Computed values

compound, space group, case, functional, remark, result
orthorhombic As3 Ba3 Pd2, No. 63, -, r2SCAN+rVV10, -, atomic volume 27.1 Å^3/atom
orthorhombic Co5 Ga3, No. 65, -, r²SCAN, -, ΔHf -0.14 eV per atom
monoclinic Be1 Ge2 N4 Zn1, No. 7, -, r²SCAN, -, D_calc 5.56 g/cc; E_hull (compound itself excluded from the hull) 22 meV/atom; cohesive energy 4.53 eV per atom
NdTm3S6, P21/m, -, r²SCAN, 4f moments left out, net spin moment 0.00 Bohr magnetons per atom
orthorhombic B4 Ca1, No. 62, -, r²SCAN, -, ΔHf -0.39 eV per atom
monoclinic As2 Se2 Te1, No. 12, -, r²SCAN, -, bulk modulus B 18 GPa
rhombohedral Bi1 Ge1 Te3, No. 148, neutral Ge vacancy, r2SCAN+rVV10, -, net magnetic moment of the vacancy supercell relative to the pristine supercell 0.00 μ_B
Au7CdAl2, I4/mmm, (116) surface, r²SCAN, -, surface energy 0.90 J m-2
monoclinic Cu6 La6 O17, No. 12, -, r2SCAN+rVV10, -, net spin moment 0.00 Bohr magnetons per atom
hexagonal N2 Si1 Ti3 (10-10) surface, No. 194, -, GGA-PBEsol, -, electron work function 3.46 eV
monoclinic Bi3 In1 O16 Ta4, No. 3, -, HSE, -, calculated bandgap energy 4.12 eV
hexagonal Al1 B8 Nb3 (0001) surface, No. 191, -, RPBE, -, E_ads(H) from RPBE -0.41 eV